Formula; Case; Theory; Remark; Result
H₃PO₄-assisted Si-N hydrolysis step in aqueous etching of SiCN (modeled by the SiF₃-NHCH₃ cluster); with 3 extra explicit water molecules and 1 M etchant, via an associative route; PBE0-D3(BJ)/SMD//B3LYP-D4; "this method missed its lab check; no saddle was found, so a constrained structure stands in for it; in ωB97M-V/SMD it lies below a neighboring minimum, so is no barrier from that side"; Gibbs energy of the first transition state relative to the separated reactants (Si-O forms, 25 °C) 24.0 kJ/mol
NH₂OH-induced Zr-O bond rupture in the Zr(OH)₃-OZr(OH)₃ cluster model of ZrO₂ in aqueous media with the reagent's O as the donor atom; with 3 extra explicit water molecules and 1 M etchant, route where the new group first attaches to the metal; ωB97M-V/C-PCM//B3LYP-D4; "this method missed its lab check; in ωB97M-V/SMD it lies below a neighboring minimum, so is no barrier from that side; includes the metal's uptake of water; the metal may hold too few waters; forms with a further bridge, which can be much lower, were left out"; Gibbs energy of the first transition state relative to the separated reactants (Zr-O forms and H transfer, 25 °C) -92.0 kJ/mol
aqueous oxidation of the Si-Si bond of SiH2-SiH2 in the ring SiH2(SiH2)4 (a cluster model of amorphous silicon) by peracetic acid; with 3 extra water molecules treated explicitly, 1 mol L⁻¹ etchant, oxidation via a multistep mechanism; PBE0-D3(BJ)/SMD//B3LYP-D4; "this method missed its lab check; in ωB97M-V/SMD it lies below a neighboring minimum, so is no barrier from that side"; Gibbs energy of the first transition state relative to the separated reactants (Si-O forms and 3 H transfers, 25 °C) 90.8 kJ/mol
Ga-As cleavage by aqueous acetic acid in a Ga(OH)₂(H₂O)-AsH₂ cluster representing GaAs; with 3 extra explicit water molecules and 1 M etchant, route where the new group first attaches to the metal; r2SCAN-D4/SMD//B3LYP-D4; "this method missed its lab check; in ωB97M-V/SMD it lies below a neighboring minimum, so is no barrier from that side; includes the metal's uptake of water; the metal may hold too few waters"; Gibbs energy of the first transition state relative to the separated reactants (Ga-O forms and H transfer, 25 °C) -20.8 kJ/mol
the aqueous cleavage of the Ge-Ge bond of GeH2-Ge on an edge of a ten-atom cage cut from germanium and capped with H, as on a (100) face (a cluster model of germanium) by HF2⁻; 3 further explicit waters, etchant at 1 mol/L, direct path with no adduct; ωB97M-V/C-PCM//B3LYP-D4; "this method missed its lab check; no saddle was found, so a constrained structure stands in for it"; Gibbs energy of the first transition state relative to the separated reactants (Ge-F forms, Ge-Ge breaks and 2 H transfers, 25 °C) 137.3 kJ/mol
wet-etch step in which aqueous HF cleaves the Si-H bond on silicon (modeled as the cluster Si(SiH₃)₃-H); with 4 extra explicit water molecules and 1 M etchant, via an associative route; r2SCAN-D4/SMD//B3LYP-D4; "this method missed its lab check; the vibrations don't confirm a saddle"; Gibbs energy of the first transition state relative to the separated reactants (Si-F forms and 2 H transfers, 25 °C) 85.7 kJ/mol
cleavage of the Ge–O bond by H₂O₂ (O–O bond retained) in water for the Ge(OH)-OGeOH cluster model of GeO; with 3 extra explicit water molecules and 1 M etchant, via an associative route; ωB97M-V/SMD//B3LYP-D4; "this method missed its lab check; no saddle was found, so a constrained structure stands in for it"; "Gibbs energy of the first transition state relative to the separated reactants (Ge-O forms, 25 °C) 31.2 kJ/mol; Gibbs energy of the third transition state relative to the separated reactants (Ge-O forms and Ge-O breaks, 25 °C) 30.9 kJ/mol"
aqueous HF + H₃O⁺ etch step on an oxidized Ti nitride surface (cluster TiF₃-NH₂, Ti-N bond broken); 1 M pre-complexed etchant, +3 explicit H2O, new metal-ligand bond forms first; PBE0-D3(BJ)/SMD//B3LYP-D4; "this method missed its lab check; includes the metal's uptake of water; the metal may hold too few waters"; Gibbs energy of the first transition state relative to the separated reactants (Ti-F forms and H transfer, 25 °C) -42.2 kJ/mol